Computed values

formula; case; functional; remark; ΔEB(In 1s, initial state) with respect to the pristine-film In average [eV]; In 1s BE shift (initial state only, same atom, defective minus pristine) [eV]
amorphous InGaZnO4 of low density (4.75 g/cm³); "In atom (bonded to 5 O; 3.65 Å from the defect) at an O vacancy with one H 3.0 Å away (charge -1; as H on metal; the missing O was bonded to 2 In and 1 Zn; the metals nearest to the vacant site are In at 1.4 Å, In at 2.4 Å, Zn at 2.6 Å, Ga at 3.1 Å and In at 3.7 Å)"; r2SCAN meta-GGA; "not checked against measurements; a learned potential made the glass; metals trap two of the electrons, and in HSE06 such forms are almost never as stable as charge +1; without the cell's charged background, about 0.2 eV higher per unit of positive charge; with the core hole its sign may differ"; 0.10; -0.06
amorphous In-Zn-O with In:Zn = 1:2; "In atom (bonded to 6 O; 3.78 Å from the defect) at an O vacancy holding one H (charge -1; as H on metal; the missing O was bonded to 2 In and 2 Zn; nearest metals Zn at 1.9 Å, In at 2.1 Å, Zn at 2.4 Å, In at 2.5 Å and Zn at 2.9 Å)"; r2SCAN meta-GGA; "not checked against measurements; a learned potential made the glass; it may ionize in a larger cell; metals trap two of the electrons, and in HSE06 such forms are almost never as stable as charge +1; includes a lasting rearrangement of the glass; without the cell's charged background, about 0.2 eV higher per unit of positive charge; with the core hole its sign may differ"; -0.09; 0.04